First-principles data

compound  system  theory  remark  result
bare Ru(0001)  surface Ru atom (bonded to 9 Ru, and to P of the adsorbate; 0.1 Å above the adsorbate-free surface's top heavy atom; one of 3 alike) beside reacted PCl3 (split into P (on Ru) and 3 × Cl (on Ru)), coverage 0.99 per nm²  RPBE ΔSCF on r²SCAN+rVV10 geometries  its lab check passed, but had no case like this; other products may be lower  core-level Ru 3d5/2 binding energy (from the Fermi level, calibrated to one measured line) 279.72 eV; core-level Ru 3d5/2 binding-energy shift (relative to the substrate's own line) -0.28 eV
bare (110) face of RuAl  surface Ru atom (bonded to H, 6 Al and 4 Ru, and to Si of the adsorbate; 0.1 Å above the adsorbate-free surface's top heavy atom) beside reacted SiH2I2 (split into SiH (on Ru), H (on Ru), I (on Ru) and I (on Al and Ru)), coverage 1.00 per nm²  PBEsol ΔSCF on r²SCAN+rVV10 geometries  its lab check passed, but had no case like this; its calibration, in a metal, may not carry over; other products may be lower  core-level Ru 3d5/2 binding energy (from the Fermi level, calibrated to one measured line) 279.02 eV